Calculated properties

When Ga5P3AsSb (R3m) is calculated with PET-MAD-S 1.6 (machine-learned potential), the energy of formation is -0.40 eV/atom.
When K2In2SiGe3O12 (P1) is calculated with DFT-LDA (remark: doubtful: it includes the strain energy of another functional's geometry), the energy of formation is -2.23 eV/atom.
We ran rVV10 on H2InI3Br2 (P1) and found that its energy of formation is -0.57 eV/atom.
We ran MACE-MPA-0 (machine-learned potential) on CsMg4Bi3 (P4/mmm) and found that its energy of formation is -0.35 eV/atom.
When Pb6HgSe3Te4 (R3m) is calculated with hybrid DFT (HSE06), the energy of formation is -0.33 eV/atom.
We ran DFT (r2SCAN) on Pb2BiNbO6 (C2/m) and found that its energy of formation is -1.81 eV/atom.
When WRh2Al (I4/mmm) is calculated with optPBE-vdW (remark: doubtful: it includes the strain energy of another functional's geometry), the energy of formation is -0.37 eV/atom.
We ran DFT (PBEsol) on beta-chromium(II) diphosphate (remark: not the ground state) and found that its energy of formation is -1.93 eV/atom.
When MgCd2HgTe4 (Pm) is calculated with DFT (PBEsol), the energy of formation is -0.43 eV/atom.
When SrCuF4 (I4/mcm) is calculated with hybrid DFT (HSE06), the energy of formation is -2.99 eV/atom.
We ran DFT (r2SCAN) on In2STe2 (Cc) and found that its energy of formation is -0.53 eV/atom.
We ran DFT (r2SCAN) on Ru2Si3 (I4/mmm) and found that its energy of formation is -0.36 eV/atom.